Calculated properties

[r²SCAN+rVV10] monoclinic C5H4O4N2 (P21, No. 4): N 2p PDOS per atom integrated over occupied states = 2.5, occupied N 2p band center relative to the valence band maximum = -6.03 eV
[r²SCAN] cubic AlGaScLa (F-43m, No. 216): L* (CIELAB colour) = 82, CIE 1976 a* coordinate = 2, CIE b* = 0.00, chroma (C*ab) = 2
[r²SCAN] rhombohedral ZnNi4 (R-3m, No. 166): enthalpy of formation = -0.03 eV atom⁻¹
[r²SCAN] cubic SnCu4Ti (F-43m, No. 216): interband ε2 at 0.5 eV = 65, interband ε2 at 0.75 eV = 34, interband ε2 at 1 eV = 20, interband ε2 at 1.25 eV = 26, interband ε2 at 1.5 eV = 76, interband ε2 at 2 eV = 29
[r²SCAN+rVV10] monoclinic C3H14Cl5N (Cc, No. 9): electron effective mass along a direction 12° from [101] = 0.58 m₀, effective electron mass in the b direction = 0.67 m₀, electron effective mass along a direction 17° from [10−1] = 0.70 m₀
[r²SCAN shifted to the HSE06 gap] tetragonal Sr2SeF2 (I4/mmm, No. 139): refractive index extrapolated to infinite wavelength = 1.93, high-frequency relative permittivity = 3.72, refractive index n (λ = 589 nm) = 1.99, long-wavelength refractive-index anisotropy = 0.085, refractive-index anisotropy at 589 nm = 0.107, Abbe number (νd) = 22
[r²SCAN+U shifted to the HSE06 gap] rhombohedral Co2Ba2FrF9 (R3m, No. 160): energy at which direct absorption first reaches 1 per micrometre = 5.98 eV, computed onset energy in excess of the band gap Eg = 0.84 eV, energy at which direct absorption first reaches 10 per micrometre = 7.05 eV, direct optical absorption coefficient α at λ = 589 nm = 0.00 per μm, ideal solar conversion efficiency of a 0.5 micron thick PV cell without phonon-assisted absorption = 0.0 %
[r²SCAN+rVV10] Na2BiCl6 (C2/m): average Bader charge of Na = 0.88 e, average Bader charge of Bi = 1.85 e, average Bader charge of Cl = -0.60 e